formula; space group; functional; remark; energy of mixing from SnTe and BaTe in the Fm-3m structure [meV/atom]
BaSnTe2; P4/mmm, tetragonal; PBEsol; doubtful: the cell and its end members may not have kept one structure; 104.7